Simulation summary

crystal  space group  method  modulus of rigidity [GPa]  modulus of elasticity [GPa]
BaIr2Ga2  I4/mmm  r2SCAN meta-GGA  46  114